Calculated properties

rhombohedral Sr3FeScO6 (space group R-3c, no. 167), at 600 K
functional: r²SCAN+U
κL ∥ a (within one 100 nm grain): 2.0 W/(m·K)
b-axis lattice thermal conductivity of a single 100 nm grain: 2.0 W/(m·K)
lattice thermal conductivity κL of an individual 100 nm crystallite along the c axis: 4.7 W/(m·K)

orthorhombic GeS2
functional: r²SCAN and r²SCAN+rVV10
remark: signs depend on the cell's orientation
ionic Pockels coefficient r51: -1.07 pm/V
ionic Pockels coefficient r13: -0.24 pm/V
ionic Pockels coefficient r33: -0.54 pm/V
ionic Pockels coefficient r42: 0.63 pm/V
ionic Pockels coefficient r23: 0.44 pm/V